DFT results

According to optB88-vdW, NiCuAg in Imma (at 4.5 GPa) has a density of states within about 0.2 eV of the Fermi level of 0.688 states/eV per atom.
According to GW (G0W0 from HSE06), Y6WO12 in R-3 has a calculated smallest direct gap of 5.336 eV.
According to SCAN+rVV10, LiIrSe2 in P-3m1 (at 4 GPa) has a volume of 16.6 Å³ per atom.
At the optB88-vdW level, PbClI in Pnma shows a volume of 30.4 Å³ per atom.